Calculated properties

4H-SiC, O$_{\mathrm{i}}$, 4H, neutral charge state / r²SCAN + T-matrix (remark: not checked against measurements; rough, as an atom is too loosely held to be harmonic; its structure depends on the supercell's size) / resonant frequency of phonon–defect scattering: 2.6 THz